a shorted capacitor of wurtzite Al0.67Sc0.33N (0001) between Mo(110) electrodes (8 cation planes thick, ordered alloy with zigzag chains of the rarer cation, bcc Mo strained to fit the film, abrupt single-domain model, polarized from bottom to top, with one N vacancy in the outermost layer at the bottom interface, one per 83 Å², neutral cell) was studied in PBEsol with a finer k-mesh on r²SCAN+rVV10 geometries (remark: not checked against measurements), where its vacancy formation energy E_f (N2 reference at 0 K, no correction) equals 2.20 eV.